Calculated properties

formula  functional  shortest bond from adsorbate Ti to surface N [Å]  shortest bond from adsorbate Ti to surface Ti [Å]  shortest bond from adsorbate N to surface Ti [Å]  longest Ti-N bond length within the adsorbate [Å]  longest C-N bond length within the adsorbate [Å]
Ti(N(CH3)2)2N adsorbed on N/Ti-terminated TiN(100)  rev-vdW-DF2  1.97  2.74  1.89  2.09  1.47